formula	case	method	distance between Cu and its 4 nearest Sb neighbours [Å]
zinc blende GaSb	substitutional copper impurity at the gallium site (CuGa), in the q = -2 charge state	DFT (PBEsol)	2.50